SrPt₂Si (11-20) surface in P6₂22, #180, 7.2 Å thick film; r2SCAN; workfunction 3.72 eV
WSi₂C₃ (100) surface in Imm2, #44, 9.1 Å thick film; r2SCAN; workfunction 4.75 eV
Zr₄ZnInC₂ (11-20) surface in P-6m2, #187, 5.0 Å thick film; r2SCAN+D3(BJ); workfunction 3.31 eV
SrPt₂ZnGe (100) surface in I-4m2, #119, 10.8 Å thick film; r2SCAN; workfunction 3.85 eV
Ti₄NiAl₇ (001) surface in Immm, #71, 18.0 Å thick film; HSEsol; workfunction 4.34 eV
La₅Ir₂Zn₅ (100) surface in C2/m, #12, 17.2 Å thick film; r2SCAN+D3(BJ)-ATM; workfunction 2.61 eV
Ta₂Ru (001) surface in I4/mmm, #139, 19.3 Å thick film; vdW-DF2; workfunction 4.55 eV
Fe5WSi4, (110) film, about 8 Å thick (on the ordered crystal's own axes); HSE06; workfunction 4.74 eV
TaMoSi (10-10) surface in P-62m, #189, 17.9 Å thick film; PBEsol; workfunction 4.53 eV
Rh₃Pt₇, (100) film, t_film ≈ 14 Å, surface ∥ parent {110}_cubic; PBEsol; workfunction 4.98 eV
B3N2P in I-4m2, (100) surface, 4.2 Å film; PBEsol+D3(BJ) (remark: doubtful); workfunction 5.23 eV
Nb₅W₂ (100) surface in I4/mmm, #139, 8.0 Å thick film; r2SCAN; workfunction 3.75 eV
Hf₃MnIr₂ (110) surface in P4/mmm, #123, 4.6 Å thick film; r2SCAN+rVV10; workfunction 4.18 eV
MoNi₂Si₃ (11-20) surface in R3m, #160, 3.7 Å thick film; PBEsol; workfunction 4.70 eV
Ti₅Ru₄Pd (101) surface in P4/mmm, #123, 9.0 Å thick film; EV93; workfunction 3.33 eV
Hf₃SnSe₆Te₂, sheet; HSE06 (remark: doubtful); workfunction 5.61 eV
Co₂Ni, (001) film, t_film ≈ 10 Å, surface ∥ parent {100}_cubic; HSE06; workfunction 4.42 eV
PtPd₅Ag₄ (110) surface in P4/mmm, #123, 3.9 Å thick film; HSE12s; workfunction 4.71 eV
MgPd₆Ag₅ (010) surface in Cmmm, #65, 6.0 Å thick film; MS0; workfunction 4.70 eV
La₃NTeSe (010) surface in P2₁/m, #11, 4.2 Å thick film; PBEsol; workfunction 2.39 eV
Ba₂CuO₃ (100) surface in Immm, #71, 5.6 Å thick film; r2SCAN+rVV10; workfunction 2.99 eV
SrAl, (10-10) film, ca. 12 Å thick; r2SCAN; workfunction 2.72 eV
RhCo3Pt in R3m, (11-20) surface, 7.8 Å film; PBEsol; workfunction 4.76 eV
SrCo₂Sb₂ (101) surface in I4/mmm, #139, 12.0 Å thick film; PBEsol; workfunction 4.42 eV